When a neutral native nitrogen interstitial in rhombohedral AlScY6N8 in R-3m (48-atom cell, chemical potentials of the pure elements) is calculated with HSE06 (remark: doubtful: it includes the strain energy of another functional's geometry), the defect formation energy is 1.5 eV.
We ran LAK on a neutral C interstitial in TaWMo2N4 in C2 (24-atom cell, from the pure elements) (remark: doubtful: it includes the strain energy of another functional's geometry) and found that its defect formation energy is 4.0 eV.
When a neutral missing titanium atom (next to 5 C and 1 N) in tetragonal NbTiCN in P4mm (32-atom cell, chemical potentials of the pure elements) is calculated with rVV10 (remark: doubtful: it includes the strain energy of another functional's geometry), the defect formation energy is 4.2 eV.
When a neutral Ni vacancy in VNi in P4/nmm (32-atom cell, Ni-rich) is calculated with PBEsol, the defect formation energy is 1.9 eV.
When neutral fluorine in an interstitial position in tetragonal Cu2LuO4 in I41/a (28-atom cell, chemical potentials of the pure elements) is calculated with AM05 (remark: doubtful: it includes the strain energy of another functional's geometry), the defect formation energy is 0.5 eV.
When a neutral missing gallium atom in rhombohedral GaCu2NiSc4 in R-3m (32-atom cell, chemical potentials of the pure elements) is calculated with r2SCAN+rVV10, the defect formation energy is 2.1 eV.
When a neutral titanium-on-barium antisite defect in orthorhombic TiBaO3 (30-atom cell, chemical potentials of the pure elements) is calculated with r2SCAN, the defect formation energy is 3.3 eV.
When a neutral missing carbon atom (next to 6 Ta) in monoclinic MoTa2Zr2C5 in C2/m (30-atom cell, chemical potentials of the pure elements) is calculated with MACE-MPA-0 (machine-learned potential), the defect formation energy is 0.5 eV.
We ran PET-OMAD-S (machine-learned potential) on a neutral missing gold atom (10-fold site) in tetragonal Ga2AgAu7Sb2 in I4/mmm (24-atom cell, chemical potentials of the pure elements) and found that its defect formation energy is 0.8 eV.
We ran rev-vdW-DF2 on a neutral Te vacancy (site 4 of 4) in TaMo2Se2Te4 in P3m1 (36-atom cell, from the pure elements) and found that its defect formation energy is 2.7 eV.
When a neutral titanium-on-hafnium antisite defect in cubic ordered Hf0.5Ti0.5Al2 in F-43m (48-atom cell, chemical potentials of the pure elements) is calculated with AM05 (remark: doubtful: it includes the strain energy of another functional's geometry), the defect formation energy is 0.4 eV.
When a neutral Ti-on-Ga antisite in HfTiZnGa in I-4m2 (32-atom cell, from the pure elements) is calculated with HSE06 (remark: doubtful: it includes the strain energy of another functional's geometry), the defect formation energy is 1.8 eV.